Simulation summary

[rev-vdW-DF2] WMo3O12 (Pm), +1.5% biaxial strain in the (001) plane, other dimensions held (remark: doubtful): harmonic mean of the directional hole effective masses = 1.809 m_e
[PBE] tetragonal ZrSi5N8 (I-4, No. 82): atomic volume = 11 Å³ per atom
[PBEsol] GaTe, sheet: in-plane ⟨Y2D⟩ = 58.75 N/m
[PBE] Pt2Ge (Pnma): N(E) within ~0.4 eV of EF = 0.253 states/eV per atom
[MACE-MPA-0 (machine-learned potential)] orthorhombic AuCuCd2Si2 (F222, No. 22): atomic volume = 18 Å³ per atom
[PBEsol] hexagonal platinum monosilicide (P63mc, No. 186) (remark: doubtful: it includes the strain energy of another functional's geometry): energy relative to the Pnma phase = 382.0 meV/atom
[PET-OMat-S (machine-learned potential)] orthorhombic ordered CdS0.75Te0.25 (Amm2, No. 38), (010) plane strained biaxially by +1%: strain energy Es = 1.224 meV/atom, avg. in-plane stress (+ = tension) = 0.709 GPa
[PBE] trigonal InGa3Al2N6 (P3m1, No. 156), (0001) plane strained biaxially by +1.5%: atomic volume = 12 Å³ per atom